Crystal & Symmetry & Case & Functional & Remark & Result \\
\hline
In$_{2}$ScPd$_{3}$ & P4/mmm & - & BLYP & doubtful: it includes the strain energy of another functional's geometry & E$_{form}$ -0.54 eV atom⁻¹ \\
InAlSbAs & P3m1 & - & optB88-vdW & - & c$_{44}$ 20.04 GPa; Voigt-Reuss-Hill Poisson ratio ν$_{VRH}$ 0.276; Vickers hardness H$_{V}$ from an empirical formula 3.809 GPa; speed of sound (longitudinal, polycrystalline) 4.173 km s⁻¹; polycrystalline shear wave velocity 2.322 km s⁻¹; Debye temperature Θ$_{D}$ from the average sound velocity 247.7 K \\
W$_{2}$GaC & R$\bar{3}$m & lattice fixed to that of Nb$_{2}$GaC & HSE06 hybrid DFT & - & density of states within about 0.2 eV of the Fermi energy 0.744 states/eV per atom; Fermi velocity averaged over the Fermi surface 4.482 10⁵ m/s; c$_{11}$ 183.8 GPa; c$_{12}$ 116.0 GPa; c$_{13}$ 111.0 GPa; c$_{33}$ 234.1 GPa \\
SnSiN2 & Ima2 & at 5 GPa & PET-OMat-S+D3(BJ) (machine-learned potential) & - & average volume per atom 12.2 Å3/atom \\
HfFeCoIn & F$\bar{4}$3m & - & PET-OMat-S (machine-learned potential) & - & frequency of the lowest Γ-point optical mode (negative values denote imaginary frequencies) 163.2 cm⁻¹ \\
NiAs-type barium oxide & - & - & r2SCAN+D4 & doubtful & hole effective mass (harmonic mean over directions) 0.877 m_e \\
WTiTe$_{4}$ & Cm & - & rVV10 & - & average volume per atom 26.8 Å3/atom \\
Pb$_{3}$ZrTi$_{2}$O$_{9}$ & Pm & uniaxially strained by +1.6% along [001] & r2SCAN meta-GGA & doubtful & m$_{e}$* 1.12 m_e \\
Fe$_{8}$Pt$_{6}$CoPd & P$\bar{1}$ & under 15 GPa pressure & CHGNet 0.3.0 (machine-learned potential) & - & average volume per atom 12.1 Å3/atom \\
Cr$_{3}$Re$_{4}$ & I4/mmm & +2.25% shear deformation between [100] and [001] & r2SCAN meta-GGA & - & density of states within about 0.2 eV of the Fermi energy 0.962 states/eV per atom; elastic strain energy 3.101 meV per atom; stress in shear 3.345 GPa \\
Y2ScInN4 & Cmmm & - & r2SCAN meta-GGA & - & B$_{0}$ 178 GPa \\
YZn2AlGa & Pma2 & - & r2SCAN meta-GGA & - & length of lattice vector a 5.784 Å; b 10.81 Å; unit cell dimension c 5.776 Å; crystallographic density D$_{x}$ 5.816 g cm⁻³; average nearest-neighbor distance ⟨d$_{NN}$⟩ 2.596 Å \\
anti-rutile dititanium nitride & - & [001] axis strained by -4.5%, remaining dimensions unchanged & HSE06 hybrid DFT & - & theoretical band gap E$_{g}$ 0.00 eV \\
Ga$_{5}$Al$_{3}$Se$_{5}$S$_{3}$ & P3m1 & under 1.5 GPa pressure & rev-vdW-DF2 & - & theoretical band gap E$_{g}$ 0.85 eV \\
Na$_{2}$ScTiS$_{4}$ & P2/m & - & optPBE-vdW & - & average volume per atom 19.5 Å3/atom \\
AuScO$_{2}$ & R$\bar{3}$m & - & r2SCAN meta-GGA & - & E$_{form}$ -2.44 eV atom⁻¹ \\